DFT results

CaF6MgSr in P-31c; r2SCAN; n(F 2p) per atom summed over filled states: 5.8; occupied F 2p band centre relative to the VBM: -0.90 eV